Simulation summary

(100) MgHg2 surface (space group No. 139), thickness t = 9.8 Å by PBE → mean NN distance 2.963 Å, film thickness measured between the outermost atomic centers 8.245 Å, shortest interatomic distance 2.924 Å
CdI2-type GeI2 (space group P-3m1), sheet, 3 layers by rev-vdW-DF2 → mean NN distance 3.014 Å, distance between the outermost atomic planes 17.32 Å, mean interlayer spacing ⟨d⟩ 6.897 Å
(10-10) MnNbP2 surface (space group No. 164), thickness t = 8.5 Å by PBEsol → mean NN distance 2.346 Å, film thickness measured between the outermost atomic centers 7.712 Å, shortest interatomic distance 2.297 Å
(11-20) TiWC2 surface (space group No. 166), thickness t = 9.1 Å by LDA → mean NN distance 2.078 Å, film thickness measured between the outermost atomic centers 7.669 Å, shortest interatomic distance 2.004 Å
(001) scandium dodecaboride surface (space group No. 225), thickness t = 11.1 Å by PBEsol → mean NN distance 1.741 Å, film thickness measured between the outermost atomic centers 9.729 Å, shortest interatomic distance 1.632 Å
zirconium(III) nitride, (10-10) surface slab, ~8 Å thick, outermost Zr replaced by Ta by PBEsol → mean NN distance 2.186 Å, distance between the outermost atomic planes 6.608 Å, shortest interatomic distance between a substituted site and the remainder of the film 2.118 Å
(11-20) TaCu surface (space group No. 166), thickness t = 8.3 Å by PBEsol → mean NN distance 2.586 Å, film thickness measured between the outermost atomic centers 6.692 Å, shortest interatomic distance 2.550 Å
wurtzite CdTe (space group P63mc), (11-20) surface, 9.2 Å film by r2SCAN → mean NN distance 2.787 Å, film thickness measured between the outermost atomic centers 7.379 Å, shortest interatomic distance 2.768 Å
NbRu2Al (space group P4/mmm), (110) surface, 11.0 Å film by PBE → mean NN distance 2.611 Å, film thickness measured between the outermost atomic centers 8.965 Å, shortest interatomic distance 2.522 Å
(11-20) PdPtF6 surface (space group No. 148), thickness t = 7.9 Å by PBE → mean NN distance 1.961 Å, film thickness measured between the outermost atomic centers 7.693 Å, shortest interatomic distance 1.870 Å
WMoSSe3 (space group No. 31), 2D slab, 3L by PBE+D3(BJ) → mean NN distance 2.469 Å, distance between the outermost atomic planes 16.07 Å, mean interlayer spacing ⟨d⟩ 6.332 Å
(110) palladium surface (space group No. 225), thickness t = 7.0 Å by PBE → mean NN distance 2.706 Å, film thickness measured between the outermost atomic centers 5.393 Å, shortest interatomic distance 2.696 Å
(010) Ga3AlAs3Sb surface (space group No. 8), thickness t = 6.1 Å by PBEsol → mean NN distance 2.480 Å, film thickness measured between the outermost atomic centers 4.858 Å, shortest interatomic distance 2.437 Å
(100) TiVO4 surface (space group No. 65), thickness t = 12.9 Å by PBEsol → mean NN distance 1.834 Å, film thickness measured between the outermost atomic centers 12.56 Å, shortest interatomic distance 1.738 Å
(010) Ti2HfCN2 surface (space group No. 71), thickness t = 8.9 Å by PBE → mean NN distance 2.118 Å, film thickness measured between the outermost atomic centers 6.697 Å, shortest interatomic distance 2.019 Å
(0001) alpha-elemental bismuth surface, thickness t = 15.3 Å by LDA → mean NN distance 3.051 Å, film thickness measured between the outermost atomic centers 13.21 Å, shortest interatomic distance 3.050 Å